Computed values

Formula & Space group & Case & lab value & Method & Remark & Result \\
\hline
Al3NAs2 & I-4m2 & - & - & PET-OMAD-S (machine-learned potential) & - & elastic constant C44 58.81 GPa; Poisson's ratio (Hill average) 0.283; Vickers hardness (empirical estimate) 7.010 GPa; longitudinal speed of sound in a polycrystal 6.337 km/s; transverse speed of sound in a polycrystal 3.487 km/s; elastic Debye temperature 443.6 K \\
NbTiMo$_2$ & Fm-3m & - & - & PBE & - & density of states within about 0.2 eV of the Fermi level 1.155 states/eV per atom; mean Fermi velocity 4.901 10⁵ m/s \\
Cu$_2$O & Pn-3m & [001] axis strained by +1.5%, remaining dimensions unchanged & unstrained Cu2O (Pn-3m): band gap 2.17 eV (300 K, direct) & PBEsol & - & theoretical band gap 0.5 eV \\
wurtzite BeS & - & - & - & PBE & - & shear modulus (Hill average) 65.38 GPa; Young's modulus (Hill average) 159.0 GPa; elastic constant C11 186.8 GPa; elastic constant C12 53.43 GPa; elastic constant C13 35.94 GPa \\
ZrWC & P3m1 & - & - & PBEsol & - & elastic constant C13 136.5 GPa; elastic constant C33 423.4 GPa; elastic constant C44 56.14 GPa; Drude plasma energy (mean over directions) 1.755 eV; Drude plasma energy (in the basal plane) 1.761 eV; Drude plasma energy (along c) 1.742 eV \\
fluorite-type CoSi$_2$ & Fm-3m & under uniaxial strain of +1.5% in the [001] direction & - & PET-MAD-S 1.6 (machine-learned potential) & - & energy relative to the unstrained cell 0.733 meV/atom; uniaxial stress, positive in tension 1.399 GPa \\
InAl3P2As2 & P-4m2 & - & - & GW (G₀W₀@PBE) & - & theoretical smallest direct gap 1.882 eV \\
Mg$_3$InC & Pm-3m & - & - & PBEsol & - & bulk modulus 65 GPa \\
BaMg2SbAs & C2/m & - & - & LDA & - & mean electron effective mass 0.34 electron masses \\
LaScO$_3$ & P-6m2 & - & - & PBEsol & - & bulk modulus 116 GPa \\
AlBNAs & R3m & (10-10) plane strained biaxially by +2.4% & - & PET-OMAD-S (machine-learned potential) & - & volume 13 Å³ per atom \\
D022 VAl$_3$ & I4/mmm & under uniaxial strain of +3% in the [110] direction & - & PBEsol & doubtful & density of states within about 0.2 eV of the Fermi level 0.214 states/eV per atom \\